DFT results

* α-Al2O3 (R-3c), Ge on Al's site next to Mg on Al's site, charge +1, spin 1/2, about C1 symmetry, nucleus: O with 4 Al at 1.84 to 2.06 Å, 2.73 Å from the atom with the most spin: DD-PBE0 on HSE06 geometries (remark: HSE06, which gave the structure, may spread the hole too far) isotropic hyperfine interaction with the oxygen-17 nucleus -3.30 MHz, uniaxial hyperfine constant b of the oxygen-17 nucleus (A∥ = a + 2b) -7.13 MHz, ¹⁷O quadrupolar coupling constant CQ 2.27 MHz, net spin within the atom's Voronoi cell 0.037 electrons
* m-hafnium dioxide, F-for-O substitution complexed with a Sn-for-Hf substitution, charge 0, spin 1/2, on the O site with 3 Hf at a mean 2.08 Å, about C1 symmetry, nucleus: O with 2 Hf at 2.04 to 2.06 Å and 1 Sn at 2.15 Å, 2.15 Å from the atom with the most spin: r2SCAN on HSE06 geometries (remark: this charge is never the stable one; in a test radical the isotropic part was over 25% off the all-electron value) isotropic hyperfine interaction with the oxygen-17 nucleus -35.7 MHz, uniaxial hyperfine constant b of the oxygen-17 nucleus (A∥ = a + 2b) -8.63 MHz